First-principles data

Calculations on Sc5Pt4In (P4/mmm) with r2SCAN meta-GGA yield a DOS at the Fermi level (SOC included) of 0.53 per eV per atom.
Calculations on IrNi2Hf2 (P4/mbm) with r2SCAN meta-GGA yield a DOS at the Fermi level (SOC included) of 0.86 per eV per atom and a SOC-corrected cohesive energy of 6.16 eV/atom.
Calculations on CoRh2Sb (I4/mmm) with r2SCAN meta-GGA yield a DOS at the Fermi level (SOC included) of 0.30 per eV per atom.
Calculations on PbPdCa (Pnma) with r2SCAN meta-GGA yield a DOS at the Fermi level (SOC included) of 0.46 per eV per atom.
With r2SCAN meta-GGA, we obtain for β-MgAgSb (P4/nmm) a DOS at the Fermi level (SOC included) of 0.10 per eV per atom.
Calculations on La7Pt16 (I-42m) with r2SCAN meta-GGA yield a DOS at the Fermi level (SOC included) of 0.60 per eV per atom and a SOC-corrected cohesive energy of 5.87 eV/atom.
Calculations on Sr2Pt4Sn3Sb (P-4m2) with r2SCAN meta-GGA yield a DOS at the Fermi level (SOC included) of 0.46 per eV per atom.
Calculations on OsHf2H2 (I4/mmm) with r2SCAN meta-GGA yield a DOS at the Fermi level (SOC included) of 0.12 per eV per atom and a SOC-corrected cohesive energy of 5.56 eV/atom.